Benchmark for 8H-SiC (P63mc)

Band gap: calculated: mTASK 2.51 eV; r²SCAN+D3(BJ)-ATM 2.13 eV; GW (G0W0@HSE06) 2.80 eV; PBEsol 1.66 eV; GW (G0W0@r²SCAN) 3.01 eV; DD-PBE0 2.68 eV; r2SCAN 2.13 eV; vdW-DF-cx 1.73 eV; HSE06+D4 2.67 eV; mBJ 2.73 eV; WC 1.68 eV; PBE 1.77 eV; LDA 1.72 eV; HSE12s 2.67 eV | measured: 2.86 eV (8H, indirect, exciton gap)
Lattice constant c: calculated: PBEsol 20.14 Å; PBE 20.24 Å; r2SCAN 20.14 Å; HSE06 20.09 Å | measured: 20.147 Å (8H); 20.108 Å (8H)
Lattice constant a: calculated: r2SCAN 3.079 Å; PBEsol 3.079 Å; PBE 3.095 Å; HSE06 3.072 Å | measured: 3.079 Å (8H, 300 K); 3.078 Å (8H)